compound; space group; system; method; remark; result
CaMg2Bi2; P-3m1; Al on Mg's site; hybrid DFT (HSE06); further charges may be stable; "transition level above valence band (+1/-1) 0.90 eV; transition level below conduction band (+1/-1) 0.22 eV"
kermesite (Sb2OS2); -; fluorine-on-oxygen substitution (FO), Wyckoff position 2i (0.03, 0.4, 0.07); r2SCAN+rVV10 with HSE06 band edges; further charges may be stable; "transition level above valence band (+1/0) 1.94 eV; transition level below conduction band (+1/0) 0.01 eV"
columbite-type MgV2O6; -; chlorine-on-oxygen substitution (Cl_O), Wyckoff position 8d at (0.1, 0.4, 0.05); hybrid DFT (HSE06); further charges may be stable; "transition level above valence band (+1/0) 2.37 eV; transition level below conduction band (+1/0) 1.20 eV"
4H-AlN; P63mc; N on Al's site, site 2a at 0 0 0; DD-RSH-CAM; further charges may be stable; "transition level above valence band (-1/-2) 4.32 eV; transition level below conduction band (-1/-2) 2.01 eV"
anti-CdCl2-type Cs2O; R-3m, no. 166; hydrogen interstitial (H_i); r2SCAN+rVV10 with HSE06 band edges; further charges may be stable; "transition level above valence band (+1/-1) 2.20 eV; transition level below conduction band (+1/-1) 0.07 eV"
BaSb2B2O7; R32, no. 155; potassium-on-barium substitution (KBa); r2SCAN with HSE06 band edges; further charges may be stable; "transition level above valence band (0/-1) 0.52 eV; transition level below conduction band (0/-1) 3.07 eV"
theta-Al2O3; -; aluminum-site vacancy neighboring a magnesium-on-aluminum substitution (VAl–MgAl); DFT (r2SCAN); "the host may rearrange around Mg_Al–v_Al(+1); Mg_Al–v_Al can rearrange into a lower defect"; transition level above valence band (+1/-1) 0.01 eV
α-BeI2; -; oxygen-on-iodine substitution (OI); hybrid DFT (HSE06); further charges may be stable; "transition level above valence band (0/-1) 1.18 eV; transition level below conduction band (0/-1) 3.60 eV"
Li3AlN2 (lithium aluminum nitride); Ia-3, no. 206; iron-on-lithium substitution (FeLi); r2SCAN with HSE06 band edges; -; "transition level above valence band (+2/+1) 1.45 eV; transition level below conduction band (+2/+1) 2.70 eV; transition level above valence band (+1/0) 2.96 eV; transition level below conduction band (+1/0) 1.19 eV"
InGa2Te3 (indium gallium telluride); C2/m, no. 12; bromine-on-tellurium substitution (BrTe), Wyckoff position 4i (0.47, 0, 0.68); r2SCAN+rVV10 with HSE06 band edges; -; "transition level above valence band (+1/-1) 0.92 eV; transition level below conduction band (+1/-1) 0.69 eV"
La3AgSiSe7; P63; Mn on La's site; DD-RSH-CAM; further charges may be stable; "transition level above valence band (+5/0) 0.07 eV; transition level below conduction band (+5/0) 2.45 eV; transition level above valence band (0/-1) 0.28 eV; transition level below conduction band (0/-1) 2.25 eV"
BaAg2GeSe4; I222, no. 23; nitrogen-on-selenium substitution (NSe); hybrid DFT (HSE06); -; "transition level above valence band (0/-1) 0.04 eV; transition level below conduction band (0/-1) 0.89 eV"